Calculated properties

CaCdCu4O6 (Pmm2, no. 25)
functional: r²SCAN
remark: without LO-TO splitting
top zone-centre optical mode: 614 cm^-1

ordered In0.75Ga0.25Se0.75S0.25 (R3m, no. 160), under an applied pressure of 3 GPa
functional: PET-OMat-S+D3(BJ) (machine-learned potential)
remark: without LO-TO splitting
top zone-centre optical mode: 284 cm^-1

ScAuO2 (R-3m, no. 166)
functional: SevenNet-0 (machine-learned potential)
remark: without LO-TO splitting
top zone-centre optical mode: 641 cm^-1

InSbO4 (I-4, no. 82)
functional: r²SCAN
remark: doubtful: it relaxed to a cell whose proportions differ from the given one's by over 8%; without LO-TO splitting
top zone-centre optical mode: 827 cm^-1

Cs2TiSe3 (Cmcm, no. 63), (010) plane strained biaxially by +1%
functional: GGA-PBEsol
remark: without LO-TO splitting
top zone-centre optical mode: 353 cm^-1

ordered ZnS0.25Te0.75 (Amm2, no. 38)
functional: HSE
remark: without LO-TO splitting
top zone-centre optical mode: 261 cm^-1

Na3Li3TePo2 (Imm2, no. 44)
functional: GGA-PBEsol
remark: without LO-TO splitting
top zone-centre optical mode: 259 cm^-1

NbCo2Ti (Fm-3m, no. 225)
functional: GGA-PBEsol
remark: without LO-TO splitting
top zone-centre optical mode: 252 cm^-1

WMoVCrC2 (P4mm, no. 99), constrained to the NbMoVCrC2 lattice
functional: MACE-MPA-0 (machine-learned potential)
remark: without LO-TO splitting
top zone-centre optical mode: 635 cm^-1

Ti4NiAg (Cmmm, no. 65), constrained to the Ti4PdAg lattice
functional: GGA-PBEsol
remark: without LO-TO splitting
top zone-centre optical mode: 295 cm^-1

ScBiS (P4/nmm, no. 129)
functional: HSE
remark: without LO-TO splitting
top zone-centre optical mode: 318 cm^-1

ordered Cd0.5Zn0.5SiAs2 (I-4, no. 82), +2% biaxial (100) strain at constant perpendicular cell length
functional: HSE
remark: without LO-TO splitting
top zone-centre optical mode: 381 cm^-1